Calculated properties

[a mean-field microkinetic model on r2SCAN+rVV10//rev-vdW-DF2 (worse than guessing on published processes)] thermal ALD of IrAl on Al/Ir-terminated IrAl(110) from Ir(acac)(CO)2, then AlH(CH3)2, doses: 10 Pa for 2 s then 100 Pa for 10 s, with 5 s purges, acac: acetylacetonate (remark: this model missed its lab check; growth from the precursor alone may be false; the model has no sink for the precursor's carbon, so any that stays limits growth; the cycles deposit an excess of the co-reactant's metal, with solid C favoured; the co-reactant alone keeps depositing its own metal): net growth per cycle (GPC) of Al at 400 °C = 2.9 atoms/nm², net growth per cycle (GPC) of Ir at 400 °C = 0.00 atoms/nm²
[DD-PBE0] F on O's site in amorphous Ga-Zn oxide (Ga:Zn = 5:1), at an O site originally bonded to Ga at 1.90 Å, Ga at 1.92 Å, Zn at 2.01 Å, Zn at 2.12 Å (remark: a learned potential made the glass; not checked against measurements; one site in one model): O vacancy filling energy relative to ½F₂ (q = 0 empty, q = +1 filled, EF at the CBM, negative if exothermic) = -3.31 eV, O vacancy filling energy relative to ½F₂ (q = +2 empty, q = +1 filled, EF at the CBM, negative if exothermic) = -6.13 eV
[DFT-HSE06] beta-Si₃N₄ (P6₃/m, no. 176), Pt-for-Si substitution (Pt_{Si}), with the pure elements as reservoirs (remark: a hybrid suits this metal reservoir poorly; not checked against measurements): E_form (EF at midgap) = 8.11 eV, lowest-formation-energy charge state at midgap = -1 e, charge-state +1 formation energy (EF at the VB maximum) = 8.09 eV, charge-state 0 formation energy (EF at the VB maximum) = 8.93 eV, charge-state -1 formation energy (EF at the VB maximum) = 10.99 eV, charge-state -2 formation energy (EF at the VB maximum) = 14.21 eV
[optB88-vdW//r2SCAN+rVV10] SiOCH, modeled as methylated amorphous SiO₂ with 2.8 Si-CH₃ and 1.4 OH per nm², reaction RuCpEt(CO)2 → Ru(C5H5)Et(CO)* + CO (RuCpEt(CO)2 = dicarbonyl(cyclopentadienyl)(ethyl)ruthenium), 1.45 nm² cell (remark: not checked against measurements; one patch of a glass that a learned potential made; the slab may have a lower form): reaction energy with the products still adsorbed, referenced to the separated reactants = 1.04 eV, reaction energy including product desorption, relative to the separated reactants = 1.35 eV, ΔE_des (gaseous product) = 0.31 eV
[rev-vdW-DF2] CHCHCH adsorbed on Si-terminated t-MoSi₂(112) (remark: this method missed its lab check): ΔEf [CH₄(g)/H₂(g) reference] = 3.19 eV
[ωB97X-D3(BJ)] gaseous ZnMe(dmp), name: (3-dimethylaminopropyl)(methyl)zinc: Zn Hirshfeld charge = 0.41 e, Hirshfeld fragment charge of the CH3 ligand = -0.28 e, Hirshfeld charge on the 3-dimethylaminopropyl ligand = -0.12 e
[DFT-r2SCAN] amorphous In-Ga-Zn-O (In:Ga:Zn = 2:2:1), O atom (bonded to 3 In and 1 Ga; 3.06 Å from the defect) at interstitial H (charge -1; as a hydroxyl; nearest metals Zn at 2.4 Å, In at 2.7 Å, In at 2.8 Å, Ga at 2.9 Å and In at 3.1 Å) (remark: such values missed their lab check; a learned potential made the glass; metals trap two of the electrons, and in HSE06 such forms are almost never as stable as charge +1): ¹⁷O quadrupolar coupling constant C_Q = -3.17 MHz, EFG asymmetry parameter η = 0.63
[harmonic transition-state theory on r2SCAN+rVV10//rev-vdW-DF2] the reaction Ti(N(CH3)2)2* + H* → Ti(N(CH3)2)* + HN(CH3)2* on Al-terminated γ-TiAl(110) (remark: the same calculation in rev-vdW-DF2 missed its lab check on barriers; the energy of spin polarization is rev-vdW-DF2's; the saddle is only one stage's, and another may be higher; DFT didn't follow the whole path; the slab's lower magnetic state isn't used): log10 k_fwd (s⁻¹ per site, unit coverages) at 200 °C = -5.5, log10 k_fwd (s⁻¹ per site, unit coverages) at 300 °C = -2.1, log10 k_fwd (s⁻¹ per site, unit coverages) at 400 °C = 0.3, log10 of the backward rate constant in site⁻¹ s⁻¹ at 300 °C and unit coverages = 9.5
[DD-PBE0 on HSE06 geometries] m-HfO₂, Co-for-Hf substitution (Co_{Hf}), charge -1, spin 2, about C1 symmetry, nucleus: Co with 5 O at 1.92 to 2.26 Å, part of the defect and with the most spin: site spin magnetisation (Voronoi-cell integration) = 3.173 electrons
[r2SCAN on r2SCAN+rVV10 geometries] bare RuAl(110), Cl atom (in AlCl2; bonded to Al) of reacted AlCl3 (split into AlCl2 (on Ru) and Cl (on Al and Ru)), coverage 1.00 per nm² (remark: other products may be lower): Q_Bader of Cl (ground state) = -0.80 e, net Bader charge of the core-ionized chlorine atom, core-hole charge included = -0.05 e, screening electrons gained by the adsorbate with the core hole (Bader count, which overstates charge transfer) = 0.69
[DFT-r2SCAN] a-InGaZnO₄ (low density, 5.53 g/cc), O atom (bonded to 2 In and 2 Ga; 3.64 Å from the defect) at an O vacancy holding one H (charge +1; as H on metal; the missing O was bonded to 1 In and 2 Zn; nearest metals Zn at 1.5 Å, Zn at 1.6 Å, In at 2.5 Å, Ga at 2.9 Å and Zn at 3.4 Å) (remark: such values missed their lab check; a learned potential made the glass): ¹⁷O quadrupolar coupling constant C_Q = 1.52 MHz, EFG asymmetry parameter η = 0.42
[DD-r2SCAN + one-dimensional multiphonon theory with HSE06 coupling] diamond cubic Si (Fd-3m, no. 227), vanadium on a lattice site, net spin 1 μB at charge 0 and 2 μB at charge -1 (remark: the spin is unsure; other routes probably dominate; such values missed their lab check badly, and real capture can be far faster): σp (direct multiphonon, 300 K, q = -1) = 3.3e-21 cm²
[HSE06 on r2SCAN geometries] AlN (P6₃mc, no. 186), ordered substitutional alloy with Ge occupying 1/8 of the Al sites, wurtzite structure, neutral Al7GeN8 cell of symmetry P3m1, in shear on (10-10) along [-12-10], other stresses relaxed (remark: on a coarse k-mesh that may miss the band edges): bandgap between the highest occupied and lowest unoccupied states at the maximum of the r2SCAN stress–strain curve (zero if the guest species contributes free carriers) = 0.00 eV
[ωB97M-V/SMD//B3LYP-D4 with no outer waters and a literature proton hydration energy] reaction [B(OH)₃] + H₂O ⇌ [B(OH)₄]⁻ + H⁺ in aqueous solution (remark: this method missed its lab check; the method's mean absolute error on like measurements is 4.1 log units): pKa value at 25 °C = 12.5, standard Gibbs free energy of reaction at 25 °C = 71.4 kJ/mol
[rev-vdW-DF2] the reaction CH3CC* → CH2CC* + H* on Si-terminated MnP-type RhSi(011) (axes b < a < c) (remark: not checked against measurements): reaction energy at infinite separation of the adsorbed species = 0.76 eV
[RPBE//rev-vdW-DF2] SiCl₃OCH(CH₃)₂(ads) → CH₃CH(CH₃)O(ads) + SiCl₃(ads) on C49-TiSi₂(021) (Si termination, a < c < b) (remark: a lower path, on which other bonds change too, may exist; the reactant is unbound in this method, so this means little): Ea from the adsorbed reactant = 1.84 eV